First-principles data

With G₀W₀@r2SCAN, we obtain for rhombohedral I$_4$Mo$_3$Se$_4$W [R3m] (start: r²SCAN) a min. E$_g$^dir (G0W0, r2SCAN start) of 1.69 eV and a difference between the direct and fundamental band gaps (G0W0 from r2SCAN) of 0.00 eV.
With G₀W₀@r2SCAN, we obtain for tetragonal silver aluminum chloride (AgAlCl$_4$) [I$\bar{4}$] (start: r²SCAN) a min. E$_g$^dir (G0W0, r2SCAN start) of 6.57 eV and a difference between the direct and fundamental band gaps (G0W0 from r2SCAN) of 0.16 eV.
With G₀W₀@r2SCAN, we obtain for rhombohedral yttrium bismuth telluride (YBiTe$_3$) [R3m] (start: r²SCAN) a min. E$_g$^dir (G0W0, r2SCAN start) of 1.51 eV and a difference between the direct and fundamental band gaps (G0W0 from r2SCAN) of 0.00 eV.
Calculations on LiBePO4 [P21/c] with G₀W₀@r2SCAN yield a min. E$_g$^dir (G0W0, r2SCAN start) of 10.13 eV and a difference between the direct and fundamental band gaps (G0W0 from r2SCAN) of 0.00 eV.
With G₀W₀@r2SCAN, we obtain for triclinic NaSbSe$_2$ [P$\bar{1}$] (start: r²SCAN) a min. E$_g$^dir (G0W0, r2SCAN start) of 1.75 eV and a difference between the direct and fundamental band gaps (G0W0 from r2SCAN) of 0.18 eV. When NaSbSe2 (Fm-3m) is measured, the band gap is 1.3 eV (298 K, approximate).
Calculations on Rb2TiI6 [Fm-3m] (start: r²SCAN) with G₀W₀@r2SCAN yield a min. E$_g$^dir (G0W0, r2SCAN start) of 2.19 eV and a difference between the direct and fundamental band gaps (G0W0 from r2SCAN) of 0.00 eV.
Calculations on orthorhombic rubidium arsenide (RbAs) [P2$_1$2$_1$2$_1$] (start: r²SCAN) with G₀W₀@r2SCAN yield a min. E$_g$^dir (G0W0, r2SCAN start) of 1.67 eV and a difference between the direct and fundamental band gaps (G0W0 from r2SCAN) of 0.00 eV.
Calculations on rhombohedral rubidium yttrium selenide (RbYSe$_2$) [R$\bar{3}$m] with G₀W₀@r2SCAN yield a min. E$_g$^dir (G0W0, r2SCAN start) of 4.36 eV and a difference between the direct and fundamental band gaps (G0W0 from r2SCAN) of 0.81 eV.